DFT results

When Zr2PtIrSi2 (Pmn21) is calculated with DFT-PBEsol, the density of states N(E) averaged over approximately E$_F$ ± 0.4 eV is 0.487 states/eV per atom, the Hill shear modulus is 116.2 GPa, the Young's modulus E in the Hill approximation is 294.5 GPa, the ν$_H$ is 0.267, the isotropic aggregate V$_P$ is 5.793 km/s and the transverse elastic wave velocity in the polycrystal is 3.268 km/s.
We ran DFT (LDA) on La4Ga2Si3Ge3 (C2) and found that its density of states N(E) averaged over approximately E$_F$ ± 0.4 eV is 0.432 states/eV per atom.
When ordered Co$_5$Si$_{0.5}$Ge$_{0.5}$ (C2/m, monoclinic) is calculated with DFT-HSE06, the density of states N(E) averaged over approximately E$_F$ ± 0.4 eV is 0.205 states/eV per atom, the degree of spin polarisation around E$_F$ is 24.22 % and the largest local spin magnetic moment μ$_{spin}$ is 2.065 μB.
When 1T-vanadium(IV) selenide is calculated with DFT-HSE06, the density of states N(E) averaged over approximately E$_F$ ± 0.4 eV is 0.346 states/eV per atom, the degree of spin polarisation around E$_F$ is 83.48 % and the largest local spin magnetic moment μ$_{spin}$ is 1.320 μB.
When indium monoantimonide (Cmcm, orthorhombic) is calculated with LDA (VWN), the density of states N(E) averaged over approximately E$_F$ ± 0.4 eV is 0.421 states/eV per atom.
When RuW$_2$N$_3$ (R32, rhombohedral) is calculated with DFT-HSE06, the density of states N(E) averaged over approximately E$_F$ ± 0.4 eV is 0.406 states/eV per atom.
We ran r2SCAN+rVV10 on Ta$_4$Ni$_5$Ir$_3$ (C2/m, monoclinic) and found that its density of states N(E) averaged over approximately E$_F$ ± 0.4 eV is 0.783 states/eV per atom and its ΔE$_{mix}$ vs. Cmmm TaIr$_2$ and Cmmm TaNi$_2$ is 9.381 meV/atom.
We ran DFT-r2SCAN on LiMgSc$_2$Pt$_2$ (P$\bar{1}$, triclinic) and found that its density of states N(E) averaged over approximately E$_F$ ± 0.4 eV is 0.581 states/eV per atom, its maximum zone-centre phonon frequency ω$_{max}$ of the modelled cell is 487.7 cm⁻¹ and its ΔE$_{mix}$ vs. Cmcm MgScPt and Cmcm LiScPt is 0.573 meV/atom.
When CSi$_3$ (P3m1, trigonal) is calculated with DFT-HSE06, the density of states N(E) averaged over approximately E$_F$ ± 0.4 eV is 0.108 states/eV per atom.
When HfZrPt2Ga4 (Amm2) is calculated with DFT-PBEsol, the density of states N(E) averaged over approximately E$_F$ ± 0.4 eV is 0.391 states/eV per atom, the Hill shear modulus is 63.27 GPa, the Young's modulus E in the Hill approximation is 167.7 GPa, the maximum zone-centre phonon frequency ω$_{max}$ of the modelled cell is 251.3 cm⁻¹, the ΔE$_{mix}$ vs. Cmcm ZrPtGa$_2$ and Cmcm HfPtGa$_2$ is -0.634 meV/atom and the ν$_H$ is 0.325.
When vanadium digermanide (P6$_2$22, hexagonal) is calculated with DFT (LDA), the density of states N(E) averaged over approximately E$_F$ ± 0.4 eV is 0.532 states/eV per atom.
When rocksalt mercury(II) selenide is calculated with DFT-PBEsol, the density of states N(E) averaged over approximately E$_F$ ± 0.4 eV is 0.441 states/eV per atom and the maximum zone-centre phonon frequency ω$_{max}$ of the modelled cell is 162.2 cm⁻¹.